First-principles data

Q: What does r2SCAN+rVV10 give for the (001) face of Ba3Ta2S6 in Pm, monoclinic?
A: The surface formation energy is 0.4 J/m^2.

Q: What does r2SCAN+U give for the V_O^0 defect in KLiMnAs2O6 in P2_1, monoclinic (oxygen-rich environment)?
A: The formation energy E_f is 2.5 eV.

Task: estimate the HSE06+D3 result for Ca5Cd4O8(OH)F in P-3m1, trigonal.
Answer: volume per atom 13 Å3/atom

Task: estimate the r2SCAN+rVV10 result for Ag2PbTe3 in P-3m1, trigonal.
Answer: formation energy from the elements -0.1 eV per atom

Q: What does r2SCAN give for scandium(III) sulfide in Pnma, orthorhombic?
A: The density is 3.36 g/cc, the energy relative to the most stable decomposition products is 114 meV/atom and the cohesive energy of the solid is 5.47 eV per atom.
Experimentally, Sc2S3 (Fddd) has a density of 2.897 g/cm³ (directly measured density) and a cohesive energy of 5.71 eV per atom (heats of formation).

Task: estimate the r2SCAN+rVV10, against HSE06's band edges result for interstitial H in Cu2BeGeS4 in I-42m.
Answer: donor transition level below the conduction band minimum 0.58 eV, acceptor ionization energy 0.97 eV, deepest defect level measured from the nearest band edge 0.58 eV and formation energy of H_i⁺ at the VBM 1.19 eV

Q: What does r2SCAN give for the (01-14) face of La5Pt2Bi3Sb2 in P-3m1, trigonal?
A: The ΔE_H* (r2SCAN) is -0.84 eV.

Task: estimate the HSE06 result for Na2Sr3O4 in R-3m, rhombohedral.
Answer: calculated band gap 4.7 eV

Task: estimate the r2SCAN+rVV10 result for Rb5LaBi4Te10 in C2/m, monoclinic.
Answer: density 5.74 g/cc, energy relative to the most stable decomposition products 5 meV/atom and cohesive energy of the solid 3.11 eV per atom

Task: estimate the r2SCAN result for the V_Lu^0 defect in LuMoO3 in Pnma, orthorhombic (lutetium-rich environment).
Answer: formation energy E_f 5.3 eV

Q: What does r2SCAN+U give for Mn8PdSi15O40 in P-1, triclinic?
A: The density is 4.23 g/cc.

Task: estimate the r2SCAN result for Sc5Zr5N4 in P-3m1.
Answer: magnetic moment per atom 0.0 μ_B/atom

Task: estimate the r2SCAN+rVV10 result for Tl3Zn2Ta3O14 in R-3m, rhombohedral.
Answer: calculated lowest direct bandgap 1.07 eV

Q: What does r2SCAN give for the (100) face of Ni7Ga in Fm-3m, cubic?
A: The surface formation energy is 2.4 J/m^2.

Task: estimate the optB86b-vdW result for Na2C13(BH4) in P3, trigonal.
Answer: magnetic moment per atom 0.0 μ_B/atom

Task: estimate the HSE06 result for Cs2ScHfO3N in P21/m.
Answer: calculated lowest direct bandgap 4.31 eV